Calculated properties

According to PBEsol+DMFT, Fe8Al7Pt (I4/mmm) (close pair) has a highest long-lived on-site d-electron moment in the paramagnetic (PM) phase of 1.371 μ_B and a max. d-shell μ_inst of 2.080 μ_B.
According to MEAM (force field), the (110) surface of NiCu3 (P4/mmm) (7.1 Å film) has a surface energy γ of 1.47 J m-2.
According to GGA-PBEsol, a (010)-oriented Mg1 Te2 surface (Pnnm, no. 58) (17.6 Å film) has a CBM depth below vacuum of 4.13 eV.
According to r²SCAN, a hydrogen substitutional on oxygen (H_O) (next to 2 Cu) in Cu1 O3 Sr2 (Immm, no. 71) (3.7% H) has an electronic DOS in a window of about ±0.4 eV centered on the Fermi energy of 0.143 states/eV per atom.
At the r²SCAN+D3(BJ)-ATM+SOC level, the (110) surface of TiV2Ir (F-43m) (4.3 Å film) shows an electronic DOS in a window of about ±0.2 eV centered on the Fermi energy of 1.062 states/eV per atom.
At the r²SCAN level, a (010)-oriented Ca1 Rb2 Se4 Sn2 surface (C2/m, no. 12) (4.2 Å film) shows an average distance from each atom to its closest neighbor of 2.773 Å, a slab thickness between the outermost nuclei of 3.828 Å and a smallest interatomic separation of 2.559 Å.
According to vdW-DF-cx, Si1 Ti5 (Cmmm, no. 65) has a calculated electronic band gap of 0.00 eV.
According to r²SCAN, Nb1 Si6 Ti2 (C222, no. 21) has a cell parameter a of 4.744 Å, a b of 8.188 Å and a unit cell dimension c of 6.570 Å.
According to r²SCAN+SOC, a (100)-oriented Au3 Cu4 Rh1 surface (C2/m, no. 12) (6.0 Å film) has a work function of 4.98 eV.
According to SOGGA, a neutral cadmium-site vacancy (V_Cd) (next to 2 S and 2 Te) in Cd2 Hg2 S1 Te3 (Pmm2, no. 25) (32-atom cell, from the pure elements) (remark: doubtful: it includes the strain energy of another functional's geometry) has a formation energy of 2.54 eV.
According to GGA-PBEsol, a neutral germanium-site vacancy (V_Ge) (next to 2 Ge and 2 Si) in Ge2 Si3 (Imma, no. 74) (50-atom cell, Ge-rich) has a formation energy of 2.95 eV.
At the HISS level, Be1 Cd1 Se2 (Pmn21, no. 31) shows a calculated electronic band gap of 2.80 eV.
According to r²SCAN+rVV10, Pd substituting for Co (next to 8 Co and 4 Fe) in FeCo2Ni2 (I4mm) (1 in 18) (remark: doubtful: it includes the strain energy of another functional's geometry) has a substitution energy of 0.27 eV.
At the HSE level, a (001)-oriented cryolite-type Na3ScF6 surface (16.2 Å film) shows a calculated electronic band gap of 8.22 eV.
At the GGA-PBEsol level, neutral boron on the aluminum site (B_Al) in Al3 B4 Nd1 O12 (R32, no. 155) (40-atom cell) shows a mean outward relaxation of the nearest neighbours around the defect of 0.033 Å and a largest displacement magnitude among host-lattice atoms of 0.332 Å.
According to HSE12s, a (100)-oriented Co1 P1 S1 surface (Pca21, no. 29) (10.7 Å film) (remark: doubtful: it includes the strain energy of another functional's geometry) has a surface energy γ of 1.42 J m-2.